ordered MnZr0.5Ti0.5O3 (space group R3)
functional: PBE+U
remark: doubtful
hole effective mass (harmonic mean over directions): 2.898 m_0

titanium niobium vanadium nitride TiNbVN3 (space group Imm2), [100] axis strained uniaxially by -1.5%
functional: GGA-PBE
volume per atom: 9.7 Å3/atom

tetragonal hafnia, (110) biaxial strain, ε = -3%
functional: GW (G₀W₀@PBE)
calculated direct gap E_g,dir: 6.111 eV
experimental value: unstrained HfO2 (phase not stated): smallest direct gap 5.9 eV

KCoF3 (space group P4/mmm), +1.6% uniaxial strain along [110]
functional: MACE-MPA-0 (machine-learned potential)
E_strain: 0.784 meV atom⁻¹
tension-positive uniaxial stress: 1.106 GPa

SnGeSi2O8 (space group Pm), at 7.5 GPa
functional: GGA-PBE
hole effective mass (harmonic mean over directions): 1.436 m_0

reidite (ZrSiO4) (space group I41/a), -1% biaxial strain in the (100) plane
functional: rigid-ion Morse (force field)
E_strain: 3.126 meV atom⁻¹
⟨σ_∥⟩ (tension positive): -5.163 GPa

HfN (space group F-43m)
functional: GGA-PBEsol
density of states at the Fermi level: 0.320 states/eV per atom
ΔE relative to P63/mmc: 336.4 meV atom⁻¹

niobium tungsten carbide NbWC (space group P3m1)
functional: GGA-PBE
mass per unit volume: 12.02 g/cm^3
nearest-neighbor distance averaged over all atoms: 2.147 Å
a-axis length: 3.101 Å
lattice parameter c: 4.791 Å
mean Nb-site bond distance (CN = 3): 2.181 Å